| crystal | space group | case | functional | remark | result |
|---|---|---|---|---|---|
| ScInSi$_{2}$O$_{7}$ | C2 | - | optB88-vdW | doubtful: it includes the strain energy of another functional's geometry | E$_{f}$ -2.96 eV per atom |
| monoclinic SnCS4 | C2/m, monoclinic | - | DFT (PBEsol) | - | mass density 3.074 g/cm^3; average distance from each atom to its closest neighbor 1.939 angstrom; length of lattice vector a 12.17 angstrom; unit cell dimension b 6.068 angstrom; unit cell dimension c 7.586 angstrom; interaxial angle β in the conventional cell 92.97 ° |
| WPb$_{2}$ | P6$_{2}$22 | (0001) biaxial strain, ε = +2% | DFT (PBE) | - | density of states N(E) averaged over approximately E$_{F}$ ± 0.2 eV 0.626 states/eV per atom |
| YSc3AlInN6 | Pmm2 | - | DFT (PBEsol) | - | E$_{f}$ -1.42 eV per atom |
| TiNb$_{7}$N$_{8}$ | P2/m | - | DFT-LDA | - | volume per atom 10.3 A^3/atom |
| As$_{2}$Sb$_{2}$S$_{3}$Te$_{3}$ | Cm | - | PBE+D3(BJ) | - | mean distance d$_{avg}$ of the 6 nearest atoms from the As site 2.756 angstrom |
| Fe$_{2}$PtNi | P2/m | - | DFT (PBEsol) | doubtful: it includes the strain energy of another functional's geometry | E$_{f}$ -0.04 eV per atom |
| ordered WSe$_{1.5}$Te$_{0.5}$ | P3m1 | P3m1-type order, 24% pairs of dissimilar atoms | PBE+D3(BJ) | - | volume per atom 20.9 A^3/atom |
| Ge$_{2}$N$_{2}$O | Cmc2$_{1}$ | - | DFT (PBE) | without LO-TO splitting | ω$_{max}$(Γ) 856 1/cm |
| Sc3Ta3Cd2 | P-4m2 | - | PET-OMat-S (machine-learned potential) | - | E$_{f}$ 0.15 eV per atom |
| Ca$_{3}$Zn$_{2}$O$_{5}$ | R$\bar{3}$m | - | MACE-MPA-0 (machine-learned potential) | - | wavenumber of the lowest-lying optical phonon at the Brillouin zone centre (negative if imaginary) 68.52 1/cm |
| caesium silver indium chloride double perovskite | Fm$\bar{3}$m | pressure: 0.5 GPa | PBE0@PBE | - | calculated lowest direct band-gap energy E$_{dir}$ 3.126 eV |